DFT results

Task: estimate the DFT-r2SCAN result for Sr$_3$PaPu$_2$N$_6$ in C2/m.
Answer: first-neighbor distance r(Pa–N) 2.33 Å, first-neighbor distance r(Pu–N) 2.42 Å and first-neighbor distance r(Sr–N) 2.69 Å

Task: estimate the r²SCAN+rVV10 result for ordered YTe$_{0.5}$Se$_{0.5}$ in P6$_3$/mmc.
Answer: worst-axis resistivity scaling figure of merit ρ$_0$ × λ 68.2 ×10⁻¹⁶ Ω m²

Task: estimate the DFT-r2SCAN result for Li3Pd3Al2 in R3m.
Answer: mean Bader atomic volume of lithium 3.2 Å³, mean Bader atomic volume of palladium 26.4 Å³ and mean Bader atomic volume of aluminum 10.3 Å³

Task: estimate the DFT-r2SCAN result for Ca$_6$N$_3$Br$_2$Cl in P-3m1.
Answer: effective mass of holes in the a–b plane 4.3 m₀ and m$_h$* along c 37 m₀

Task: estimate the r²SCAN shifted to the HSE06 gap result for LiCa2YSe4 in P2/m.
Answer: calculated energy difference ΔE (absorption onset minus band gap) 1.26 eV, direct absorption onset at α = 10 μm⁻¹ 3.55 eV, linear absorption coefficient (direct transitions, 589 nm) 0.00 per μm and η$_{max}$ of an ideal 0.5 μm thick solar cell (direct transitions only) 2.9 %

Task: estimate the DFT-r2SCAN result for BaAu11Ge in C2/m.
Answer: bare conduction-electron plasma energy E$_p$ 4.27 eV, smallest principal Drude plasma energy ħω_p 3.97 eV, plasmonic figure of merit −ε′/ε″ at 633 nm 0.73, solar absorptance of an opaque sample 32 %, luminous transmittance T$_{lum}$ for a 10 nm thin film 33 % and width of the hyperbolic frequency range 0.00 eV

Q: What does DFT-r2SCAN give for La2C2O in C2/c?
A: The C–C nearest-neighbor distance is 1.32 Å and the first-neighbor distance r(La–O) is 2.49 Å.

Task: estimate the DFT-r2SCAN result for Zr$_{12}$InSn$_3$ in P4/mmm.
Answer: electronic density of states at the Fermi level N(E$_F$) 0.81 per eV per atom